DFT results

Sr2MgTe3 (space group #164) (P-3m1 site ordering, fraction of unlike pairs = 17%) was studied in HSE06 hybrid DFT, where its enthalpy of formation equals -1.58 eV/atom. Ni6ZnPb (space group #187) was studied in GGA-PBEsol, where its average volume per atom equals 12.1 Å³/atom. IrRh5Al8 (space group P2/m) (+1.5% biaxial strain in the (001) plane, other dimensions held) was studied in r2SCAN meta-GGA (remark: doubtful), where its elastic strain energy equals 7.901 meV per atom. Within r2SCAN0, tetragonal perovskite strontium tin oxide (at 3 GPa) is found to have a strong optical absorption onset E_onset at 10 μm⁻¹ of 5.913 eV, an optical reflectivity at a wavelength of 589 nm of 8.524 %, a RI at 589 nm of 1.825, an absorption index k at 589 nm of 0.000, a RI at 193 nm of 2.074 and an absorption index k at 193 nm of 0.225. Zn2V3MnO8 (space group #166) ((0001) in-plane biaxial strain of -1.5%) was studied in PBEsol+DMFT, where its highest long-lived on-site d-electron moment in the paramagnetic (PM) phase equals 4.555 μB and its largest instantaneous d-shell magnetic moment equals 4.608 μB. TaNbW6 (space group #123) ((001) in-plane biaxial strain of +2%) was studied in r2SCAN-L, where its calculated energy gap equals 0.00 eV. Within GGA-PBEsol, NiAs-type ScTe (space group P63/mmc) (+0.75% shear strain between [1-100] and [11-20]) is found to have a D(E) averaged from about 0.2 eV below to about 0.2 eV above EF of 0.791 states/eV per atom, an elastic strain energy of 0.149 meV per atom and a shear stress of 0.238 GPa. Ba5As2OTe (space group P4/mmm) was studied in MACE-MPA-0 (machine-learned potential) (remark: without LO-TO splitting), where its highest optical phonon frequency at Γ equals 243 cm^-1. Sc5C (space group #166) (strained +1.5% in shear between [11-20] and [1-100]) was studied in MACE-MPA-0 (machine-learned potential), where its elastic strain energy equals 0.700 meV per atom and its shear stress equals 0.704 GPa. Within BLYP, BeHg3S4 (space group #215) is found to have a lowest zone-center optical phonon frequency (negative if imaginary) of 28.24 cm^-1. Cd4SnSiO8 (space group #10) (at 1.5 GPa) was studied in HSE06@PBE, where its calculated smallest direct gap equals 2.313 eV. Within r2SCAN meta-GGA, TiMoNi2Al4 (space group #25) is found to have an enthalpy of formation of -0.36 eV/atom. Pt2RhCoAl4 (space group Cmmm) was studied in r2SCAN meta-GGA, where its average volume per atom equals 13.4 Å³/atom. Within r2SCAN meta-GGA, BaPdPt2O6 (space group #65) (remark: doubtful: two programs disagree under PBEsol) is found to have a ρ_calc of 9.350 g/cc. Within PET-OMat-S (machine-learned potential), Hf3Pt2NiSi3 (space group P3m1) is found to have an elastic constant C44 of 72.74 GPa, a ν_VRH of 0.284, a longitudinal wave velocity of the polycrystalline aggregate of 4.723 km s⁻¹, an aggregate shear-wave velocity VS of 2.592 km s⁻¹ and a ΘD (elastic) of 328.6 K. Within HSEsol, HfNi2Ru4Zn (space group #38) ((001) in-plane biaxial strain of -0.75%) is found to have a D(E) averaged from about 0.2 eV below to about 0.2 eV above EF of 0.622 states/eV per atom, an elastic strain energy of 1.482 meV per atom and a mean in-plane stress (negative in compression) of -2.521 GPa. Within GGA-PBEsol, CoRh2Se4 (space group #12) is found to have a net magnetic moment μ of 0.10 μ_B/atom. KCs3I4 (space group #65) was studied in DFT-LDA, where its directional harmonic mean hole mass ⟨1/mh*⟩⁻¹ equals 0.900 m₀, its arithmetic mean of the Voigt and Reuss shear moduli equals 5.60 GPa, its E_Hill equals 14.89 GPa, its ν_VRH equals 0.328 and its longitudinal wave velocity of the polycrystalline aggregate equals 2.335 km s⁻¹. TiRuRhIn (space group #216) was studied in MS1, where its D(E) averaged from about 0.2 eV below to about 0.2 eV above EF equals 0.128 states/eV per atom. Within r2SCAN meta-GGA, Zr3Ru3Si2Ge (space group #174) is found to have a D(E) averaged from about 0.4 eV below to about 0.4 eV above EF of 0.452 states/eV per atom and a relative energy vs. the P-62m ordering with 50% heteroatomic pairs of -55.54 meV per atom. Sr4Sc2C (space group #141) was studied in MS-PBEl (remark: doubtful: a missing or small moment may come from starting with too little spin, or none), where its D(E) averaged from about 0.4 eV below to about 0.4 eV above EF equals 1.899 states/eV per atom. Zr2VMnGe2 (space group #115) was studied in DFT-LDA, where its net magnetic moment μ equals 0.17 μ_B/atom. W2CrMn3 (space group #166) was studied in TM (remark: doubtful: it includes the strain energy of another functional's geometry), where its enthalpy of formation equals -0.02 eV/atom. Within rigid-ion Morse (force field), MgZnO2 (space group #8) is found to have a total energy with respect to the Pm-ordered phase of 1.154 meV per atom.